{"formula": "SiHF3(ads) on the mixed Mo–Si termination of tetragonal MoSi2(110)", "xc": "rev-vdW-DF2", "d_min(Si–Mo), adsorbate Si to surface Mo [Å]": 2.52, "d_min(H–Mo), adsorbate H to surface Mo [Å]": 1.75, "longest F–Si bond in the adsorbed species [Å]": 1.63, "Si–H bond distance in the adsorbate [Å]": 1.87}
{"formula": "SiF2 adsorbed on bare Mo(110)", "case": "coverage 0.89 per nm², intact", "xc": "vdW-DF2", "d_min(Si_ads-Mo_surf) [Å]": 2.50}
{"formula": "SiClF2 adsorbed on Si-terminated Mo5Si3(110)", "xc": "rev-vdW-DF2", "d_min(Si–Mo), adsorbate Si to surface Mo [Å]": 2.46, "d_min(Cl–Mo), adsorbate Cl to surface Mo [Å]": 2.66, "longest F–Si bond in the adsorbed species [Å]": 1.62, "Si–Cl bond distance in the adsorbate [Å]": 2.17}
{"formula": "SiH2F2 on Si-terminated Mo3Si(110)", "xc": "rev-vdW-DF2", "d_min(Si–Mo), adsorbate Si to surface Mo [Å]": 2.60, "d_min(Si_ads-Si_surf) [Å]": 2.75, "d_min(H–Mo), adsorbate H to surface Mo [Å]": 1.81, "F–Si bond distance in the adsorbate [Å]": 1.62, "Si–H bond distance in the adsorbate [Å]": 1.70}